1. clean Si-Co-Si trilayer-terminated CoSi2(111), C atom (bonded to 3 H and N; one of 6 alike) of intact adsorbed ZrCp(NMe2)3, at a coverage of 0.91/nm²: PBEsol ΔSCF on r2SCAN+rVV10 geometries (remark: its lab check passed, but had no case like this) core-level C 1s binding energy (from the Fermi level, calibrated to one measured line) 285.37 eV
2. OH-terminated α-cristobalite SiO2(101) bearing 4.9 single Si–OH groups per square nanometer, C atom (in C13H17HfO4; bonded to H, O and 2 C) of the adsorbed product of the step O-Hf(MeCp)2(OMe)* + O3 → O-Hf(MeCp)(OMe)(MeCpO3)* (earlier: Hf(MeCp)2Me(OMe) binds at O-H and loses Me as CH4), at a coverage of 0.61/nm²: HSE06 ΔSCF on r2SCAN+rVV10 geometries (remark: its lab check passed, but had no case like this; the product may have lower forms) core-level C 1s binding energy (from the vacuum level of the adsorbate-free surface, calibrated to one measured line) 291.92 eV
3. (2×2)-O_hcp/Ru(0001) at θ_O = 0.25, C atom (bonded to 2 O and C) of intact adsorbed CF3COOH, at a coverage of 0.99/nm²: RPBE ΔSCF on r2SCAN+rVV10 geometries (remark: its lab check passed, but had no case like this) core-level C 1s binding energy (from the Fermi level, calibrated to one measured line) 287.44 eV
4. clean (0001) surface of cobalt, C atom (in CH3; bonded to 3 H, and to 3 Co of the surface; one of 2 alike) of reacted InMe3 (split into CH3In (on Co) and 2 × CH3 (on Co)), at a coverage of 1.19/nm²: RPBE ΔSCF on r2SCAN+rVV10 geometries (remark: its lab check passed, but had no case like this; other products may be lower) core-level C 1s binding energy (from the Fermi level, calibrated to one measured line) 283.97 eV